Computed values

Task: estimate the rMGGAC result for C5FeS5 [C2/c] (remark: doubtful).
Answer: CBM effective mass 3.47 m_e

Q: What does DFT (PBEsol) give for Ca3WO6 (tricalcium tungstate) [Fm-3m] (at 3 gigapascals) (remark: doubtful)?
A: The CBM effective mass is 0.82 m_e.